formula; space group; method; ΔE_f [eV atom⁻¹]
strontium zirconium oxide Sr3Zr2O7; I4/mmm, no. 139; r2SCAN meta-GGA; -3.5